Calculated properties

Crystal, Space group, System, Functional, Remark, Result, measured
ordered SrZr0.5Ti0.5O3, #123, at 10 GPa, DFT (PBE), -, volume change -5.388 %, -
Cs2Pd3Se4, Fddd, -, DFT (PBEsol), -, E_f -0.7 eV per atom, -
HfZr2TaTe8, #10, -, optB88-vdW, -, volume 30 Å^3/atom, -
RhCo, #166, "+2% uniaxial strain along [11-20], other dimensions held", DFT (PBE), -, net magnetization 1.2 Bohr magnetons per atom, -
Cs2IBr, P4/mmm, -, PET-MAD-S 1.6 (machine-learned potential), -, modulus of rigidity (Hill average) 8.58 GPa; E_VRH 21.00 GPa; c11 27.28 GPa; c12 5.05 GPa; c13 5.50 GPa; c33 27.39 GPa, -
Ba2TiTaO6, Fm-3m, -, DFT (PBE), -, mean density of states in a window of roughly ±0.2 eV centred on EF 0.251 states/eV per atom, -
Sc3GaO6, #146, -, DFT (PBEsol), -, average electron effective mass 0.74 m_e, -
Ga2BAl3N6, P31m, +1% biaxial strain in the (0001) plane, PET-OMAD-S (machine-learned potential), -, volume 10 Å^3/atom, -
IrSb3, Im-3, +1.6% uniaxial strain along [111], MACE-MPA-0+D3(BJ) (machine-learned potential), -, strain energy per atom 2.933 meV atom⁻¹; uniaxial stress σ (positive in tension) 2.336 GPa, -
SnSi5, P3m1, -, DFT-LDA, -, modulus of rigidity (Hill average) 45.66 GPa; E_VRH 115.6 GPa; c11 142.8 GPa; c12 57.76 GPa; c13 41.56 GPa; c33 172.0 GPa, -
CsBaI3, Pm-3m, -, DFT (PBE), -, modulus of rigidity (Hill average) 4.41 GPa; E_VRH 11.69 GPa; c11 27.59 GPa; c12 3.02 GPa; c44 1.84 GPa, -
Hf3Co3Ge2Si, #174, on the lattice of Ti3Co3Ge2Si, revPBE, -, N(EF) 0.674 states/eV per atom, -
CuAu-type In0.5Ga0.5As, -, -0.75% biaxial strain in the (001) plane, SevenNet-l3i5 (machine-learned potential), -, volume 26 Å^3/atom, -
AlPb2NbO6, #38, Amm2 order with 67% unlike pairs, HSE06 hybrid DFT, doubtful: it includes the strain energy of another functional's geometry, total energy with respect to the Pmm2-ordered phase 25.92 meV atom⁻¹, -
quartz-type GeO2, -, -, DFT (PBEsol), doubtful, relative total energy (P6222 phase taken as zero) -85.92 meV atom⁻¹, -
C15 NbCo2, #227, -, DFT (PBE), -, unit-cell parameter a 6.718 Å; ρ 9.234 g/cm³; average distance from each atom to its closest neighbor 2.512 Å; shortest bond length from Nb to its first coordination sphere 2.785 Å; longest Nb bond length in the first coordination shell 2.909 Å, "a = 6.773 Å (C15, 298 K)"